DFT results

neutral hydrolysis of the Ge–N bond of GeF3-NHGe(OH)3 (a model cluster for the oxidized germanium nitride surface) in water, 3 further explicit waters, in pure water, associative path | PBE0-D3(BJ)/SMD//B3LYP-D4 (remark: this method missed its lab check) | free energy ΔG of the fourth reaction intermediate referenced to infinitely separated reactants (adduct, 25 °C) -53.9 kJ mol⁻¹ | G(TS5, Ge–N cleavage) − G(separated reactants) at 25 °C -13.8 kJ mol⁻¹ | free energy of the product complex with respect to the isolated reactants at 25 °C -72.8 kJ mol⁻¹
H3PO4 attack on cyclic SiF2O(SiH2O) (a molecular model of strained SiO2) in aqueous solution with cleavage of the Si–O bond at SiF2-O, 3 further explicit waters, etchant at 1 mol/L, associative path | PBE0-D3(BJ)/SMD//B3LYP-D4 (remark: this method missed its lab check) | free energy ΔG of the fourth reaction intermediate referenced to infinitely separated reactants (adduct, 25 °C) -17.9 kJ mol⁻¹ | G(TS5, Si–O cleavage) − G(separated reactants) at 25 °C -12.2 kJ mol⁻¹ | free energy of the product complex with respect to the isolated reactants at 25 °C -101.4 kJ mol⁻¹
the aqueous cleavage of the Ge-O bond of GeF3-OSi(OH)3 (a cluster model of a silicate of Ge) by HF with H3O⁺, 3 further explicit waters, etchant at 1 mol/L, its parts already together, associative path | r²SCAN-D4/SMD//B3LYP-D4 (remark: this method missed its lab check) | free energy ΔG of the fourth reaction intermediate referenced to infinitely separated reactants (adduct, 25 °C) -21.5 kJ mol⁻¹ | G(TS5, Ge–O cleavage) − G(separated reactants) at 25 °C 3.6 kJ mol⁻¹ | free energy of the product complex with respect to the isolated reactants at 25 °C -11.1 kJ mol⁻¹
rupture of the Si–N linkage upon OH⁻ attack on Si(NH2)2(OH)–NHSiH3 (a molecular model of silicon nitride) in aqueous media, 4 further explicit waters, etchant at 1 mol/L, associative path | PBE0-D3(BJ)/SMD//B3LYP-D4 (remark: this method missed its lab check) | free energy ΔG of the fourth reaction intermediate referenced to infinitely separated reactants (adduct, 25 °C) 25.4 kJ mol⁻¹ | Gibbs free energy at 25 °C of adduct intermediate Int5 referenced to the infinitely separated reactants 30.6 kJ mol⁻¹ | ΔG(TS6, Si–N cleavage) vs. separated reactants at 25 °C 31.9 kJ mol⁻¹ | free energy of the product complex with respect to the isolated reactants at 25 °C -29.9 kJ mol⁻¹